Computed values

With harmonic transition-state theory on RPBE//rev-vdW-DF2, we obtain for CH$_3$CH(CH$_3$)OH* → CH$_3$C(CH$_3$)OH* + H* on Mo(110) precovered with 8.0 Cl/nm² (slab cell with a surface area of 1.12 nm²) (remark: the layer rearranges into a higher form than its reference, and a lower one may exist; the barrier may be too low, as DFT didn't follow the whole path; may be too fast, as any rise to the separated fragments isn't counted; the reactant is unbound in this method, so this means little) a log10 of the forward rate constant in s⁻¹ (200 °C) of -1.7, a log10 of the forward rate constant in s⁻¹ (300 °C) of 1.0 and a log10 of the forward rate constant in s⁻¹ (400 °C) of 2.9. Calculations on HCHO(ads) → CH$_2$(ads) + O(ads) on C54-TiSi$_2$(131) (Si/Ti termination, a < b < c) with harmonic transition-state theory on r2SCAN+rVV10//rev-vdW-DF2 (remark: the same calculation in rev-vdW-DF2 missed its lab check on barriers) yield a log10 of the forward rate constant in s⁻¹ (200 °C) of 4.5, a log10 of the forward rate constant in s⁻¹ (300 °C) of 6.0, a log10 of the forward rate constant in s⁻¹ (400 °C) of 7.1, a log10 of the backward rate constant in s⁻¹ (300 °C, per site at unit coverages) of -9.9 and a log10 of the reaction probability per collision from the gas (300 °C) of 0.0. Calculations on the reaction Ru(cymene)(tmm)* → Ru(tmm)* + cymene* on Ru(0001) precovered with 5.0 H per nm² (1.59 nm² cell, cymene: p-cymene, tmm: trimethylenemethane) with harmonic transition-state theory on RPBE//rev-vdW-DF2 (remark: the search may have missed a lower arrangement of the layer; the saddle is mainly another motion than the bond's breaking; may be too fast, as any rise to the separated fragments isn't counted; the reactant is unbound in this method, so this means little) yield a log10 of the forward rate constant in s⁻¹ (200 °C) of 5.1, a log10 of the forward rate constant in s⁻¹ (300 °C) of 6.4 and a log10 of the forward rate constant in s⁻¹ (400 °C) of 7.3. With harmonic transition-state theory on rev-vdW-DF2, we obtain for the reaction AlH(dmap)* → Al(dmap)* + H* on Al/Cu-terminated θ-CuAl2(101) (dmap: 1-dimethylamino-2-propoxide) (remark: this method missed its lab check on barriers) a log10 of the forward rate constant in s⁻¹ (200 °C) of 9.0, a log10 of the forward rate constant in s⁻¹ (300 °C) of 9.6, a log10 of the forward rate constant in s⁻¹ (400 °C) of 10.1 and a log10 of the backward rate constant in s⁻¹ (300 °C, per site at unit coverages) of 8.7. With harmonic transition-state theory on optB88-vdW//rev-vdW-DF2, we obtain for the reaction HfCp(NH)Cl* → Hf(NH)Cl* + (Cp)* on Hf/N-terminated HfN(100) (remark: the same calculation in rev-vdW-DF2 missed its lab check on barriers; the barrier may be too low, as DFT didn't follow the whole path; a much lower path may exist; DFT didn't follow the whole path) a log10 of the forward rate constant in s⁻¹ (200 °C) of -0.8, a log10 of the forward rate constant in s⁻¹ (300 °C) of 1.7, a log10 of the forward rate constant in s⁻¹ (400 °C) of 3.4 and a log10 of the backward rate constant in s⁻¹ (300 °C, per site at unit coverages) of 3.6. With harmonic transition-state theory on r2SCAN+rVV10//rev-vdW-DF2, we obtain for the reaction Co(acac)3* → Co(CH3C(O)CHC(CH2)O)(acac)2* + H* on Co/Si-terminated CoSi(100) precovered with 5.1 Cl per nm² (1.56 nm² cell, acac: acetylacetonate) (remark: the same calculation in rev-vdW-DF2 missed its lab check on clean surfaces' barriers; the energy of spin polarization is rev-vdW-DF2's; the slab's lower magnetic state isn't used; may be too fast, as any rise to the separated fragments isn't counted) a log10 of the forward rate constant in s⁻¹ (200 °C) of -6.1, a log10 of the forward rate constant in s⁻¹ (300 °C) of -3.6, a log10 of the forward rate constant in s⁻¹ (400 °C) of -1.9 and a log10 of the reaction probability per collision from the gas (300 °C, if the layer doesn't block it) of -16.6. Calculations on dissociation of adsorbed SiH$_3$Cl into SiH$_3$* and Cl* on Si-terminated NiSi$_2$(111) bearing 5.2 CH$_2$CHCH$_2$ per nm² (slab cell with a surface area of 1.15 nm²) with harmonic transition-state theory on optB88-vdW//rev-vdW-DF2 (remark: the same calculation in rev-vdW-DF2 missed its lab check on clean surfaces' barriers; the surface itself rearranges; the layer has a lower arrangement that the search missed; the layer rearranges into a higher form than its reference, and a lower one may exist; the search may have missed a lower arrangement of the layer; only an estimate, as no saddle converged) yield a log10 of the forward rate constant in s⁻¹ (200 °C) of -13.6, a log10 of the forward rate constant in s⁻¹ (300 °C) of -9.3, a log10 of the forward rate constant in s⁻¹ (400 °C) of -6.3 and a log10 of the backward rate constant in s⁻¹ (300 °C, per site at unit coverages) of -10.1. With harmonic transition-state theory on r2SCAN+rVV10//rev-vdW-DF2, we obtain for Ir(Me-amd)(CO)$_2$(ads) → Ir(CH$_3$NC(CH$_3$)NCH$_2$)(CO)$_2$(ads) + H(ads) on the Ir(111) surface precovered with 11.2 Al atoms per nm² (1.61 nm² cell, Me-amd: N,N'-dimethylacetamidinate) (remark: the same calculation in rev-vdW-DF2 missed its lab check on clean surfaces' barriers; the surface itself rearranges; an adsorbed state may be short-lived; the barrier may be far too high, as the path may not begin at the reactant's lowest pose; the search may have missed a lower arrangement of the layer; only an estimate, as no saddle converged; may be too fast, as any rise to the separated fragments isn't counted) a log10 of the forward rate constant in s⁻¹ (200 °C) of -1.9, a log10 of the forward rate constant in s⁻¹ (300 °C) of 0.8 and a log10 of the forward rate constant in s⁻¹ (400 °C) of 2.7.